First-principles data

bare β-Ga₂O₃ (010) surface, O atom (in C5HF6O2; bonded to C; accepting an H bond from O) of reacted hexafluoroacetylacetone (enol) (split into C5HF6O2 (on Ga and O) and H (on O)), coverage 0.73 × 10¹⁴ cm⁻² by HSE06 ΔSCF on r²SCAN+rVV10 geometries (remark: its lab check passed, but had no case like this; the surface is metastable, as it has a lower form; other products may be lower) → oxygen 1s ionisation energy referred to the adsorbate-free surface's vacuum level after calibration against a single measured line 537.64 eV, O 1s core-level shift with respect to the substrate line 1.34 eV
3-atom rhodium cluster on the (111) surface of silicon, each top Si atom capped by one H, energetically lowest form found, including reactive binding to the surface by rev-vdW-DF2 (remark: the same calculation in r2SCAN+rVV10 missed its lab check; it reacts with the surface, and a lower structure may well be missing) → energy gain per atom on clustering of isolated adatoms (positive if clustering is favorable) 0.71 eV, energy per atom relative to the bulk metal 0.58 eV, per-atom atomization energy of the supported cluster, to free atoms and the bare surface 5.53 eV